bare cubic TaN(100), distorted, surface Ta atom (bonded to 5 N, and to O and N of the adsorbate; 0.2 Å below the adsorbate-free surface's top heavy atom) beside intact adsorbed N2O, coverage 0.65 per nm² by PBEsol ΔSCF on r²SCAN+rVV10 geometries (remark: its lab check passed, but had no case like this; the thin slab distorts; the surface is metastable, as it has a lower form; the slab is probably too thin, so it may be 0.4 eV off; its calibration, in a metal, may not carry over; at best metastable, as a reacted form is lower) -> Ta 4f7/2 core-level binding energy relative to EF (calibrated against one experimental peak) 24.42 eV